Simulation summary

scandium orthoaluminate (ScAlO3) (space group R32, No. 155) was studied in PBE, where its unit-cell parameter a equals 5.108 Å, its unit-cell edge length c equals 13.72 Å, its density equals 3.853 g cm⁻³, its mean nearest-neighbour distance equals 1.975 Å and its average distance between Sc and its 6 nearest neighbours equals 2.121 Å. Experiment gives ScAlO3 (perovskite, Pnma) a density of 4.28 g/cm³.

HfZrCrN3 (space group P3m1, No. 156) was studied in PBE, where its unit-cell parameter a equals 3.181 Å and its unit-cell edge length c equals 7.432 Å.

Ge incorporated on the P sublattice in vanadium oxyphosphate (VPO5) (space group C2/m, No. 12) (site fraction 1/4) was studied in PBEsol, where its unit-cell parameter a equals 9.196 Å, its length of lattice vector b equals 6.256 Å, its unit-cell edge length c equals 6.274 Å, its avg. dopant–NN distance (4 neighbors) equals 1.760 Å and its volume change per atom equals 4.910 %.

vacancy-ordered double perovskite cesium hexabromoplatinate(IV) (space group Fm-3m, No. 225) was studied in r²SCAN, where its unit-cell parameter a equals 10.80 Å, its density equals 4.959 g cm⁻³, its mean nearest-neighbour distance equals 2.790 Å and its min. internuclear distance equals 2.495 Å. When it is measured, a = 10.63 Å (K2PtCl6 type, cubic, X-ray powder diffraction).

MgCd2Se3 (space group P6_3mc, No. 186) was studied in PBE, where its unit-cell parameter a equals 4.344 Å, its unit-cell edge length c equals 21.19 Å, its density equals 4.662 g cm⁻³, its mean nearest-neighbour distance equals 2.641 Å and its min. internuclear distance equals 2.603 Å.

ReCoP (space group Pnma, No. 62) was studied in PBE, where its unit-cell parameter a equals 5.625 Å, its length of lattice vector b equals 3.794 Å, its unit-cell edge length c equals 6.710 Å, its density equals 12.81 g cm⁻³, its mean nearest-neighbour distance equals 2.221 Å and its min. internuclear distance equals 2.163 Å.

A (001) thin film of MoCo2B4 (around 12 Å in thickness) was studied in PBEsol, where its unit-cell parameter a equals 3.007 Å, its length of lattice vector b equals 3.031 Å, its mean nearest-neighbour distance equals 1.922 Å and its out-of-plane distance between the outermost atoms equals 10.58 Å.

Within PBE, N incorporated on the Ge sublattice in Si4GeC3 (space group P-43m, No. 215) (12.5% N doping) is found to have a unit-cell parameter a of 4.640 Å, an avg. dopant–NN distance (4 neighbors) of 1.954 Å and a volume change per atom of -2.809 %.

Ga2InN3 (space group P3m1, No. 156) was studied in PBEsol, where its unit-cell parameter a equals 3.290 Å and its unit-cell edge length c equals 8.130 Å.

Co incorporated on the Fe sublattice (14-fold site) in Fe6Al2C (space group P4/mmm, No. 123) (site fraction 1/24) was studied in PBEsol, where its unit-cell parameter a equals 3.749 Å, its unit-cell edge length c equals 6.871 Å, its avg. dopant–NN distance (2 neighbors) equals 1.875 Å and its volume change per atom equals -0.140 %.

Y incorporated on the La sublattice (site 2 of 2) in cubic lanthanum(III) oxide (space group Ia-3, No. 206) (site fraction 1/16) was studied in r²SCAN, where its unit-cell parameter a equals 11.32 Å, its avg. dopant–NN distance (6 neighbors) equals 2.325 Å and its volume change per atom equals -1.205 %.

hafnium diboride (HfB2) (space group Cmmm, No. 65) was studied in PBE, where its unit-cell parameter a equals 3.144 Å, its length of lattice vector b equals 5.447 Å, its unit-cell edge length c equals 3.492 Å, its density equals 11.11 g cm⁻³, its mean nearest-neighbour distance equals 2.050 Å and its average distance between Hf and its 12 nearest neighbours equals 2.519 Å. When HfB2 (AlB2 type, P6/mmm) is measured, the density is 11.2 g/cm³ (X-ray density).